{"compound": "clean rutile TiO2(110) surface", "system": "top Ti atom (originally bonded to 5 O) carrying 3 dmae (the surface has 3 H on its O atoms; dmae = 2-dimethylaminoethoxide), cell area 1.15 nm²", "method": "r2SCAN+rVV10", "remark": "a state may be metastable; crowded by its periodic images; sensitive to the slab's thickness", "Bader charge on Ti [e]": 2.31, "total net charge on the ligands (Bader) [e]": -1.53, "Δz of the Ti atom (positive outward) [Å]": 2.18, "shortest bond distance from the Ti atom to the surface [Å]": 1.98, "number of bonds anchoring the titanium atom to the surface that remain": 3}
{"compound": "Si2CN4", "space_group": "Aea2, #41", "system": "Ti at an interstitial site (Ti(i))", "method": "DFT (r2SCAN)", "titanium Bader net charge at a total defect charge of +3 [e]": 1.87, "titanium Bader net charge at a total defect charge of +2 [e]": 1.57, "titanium Bader net charge at a total defect charge of +1 [e]": 1.65, "titanium Bader net charge at a total defect charge of 0 [e]": 1.75, "titanium Bader net charge at a total defect charge of -1 [e]": 1.70, "titanium Bader net charge at a total defect charge of -2 [e]": 1.70}
{"compound": "Al8SbAs7", "space_group": "F-43m", "system": "interstitial Ti, an ordered alloy", "method": "DFT (r2SCAN)", "titanium Bader net charge at a total defect charge of +2 [e]": 1.15, "titanium Bader net charge at a total defect charge of +1 [e]": 0.93}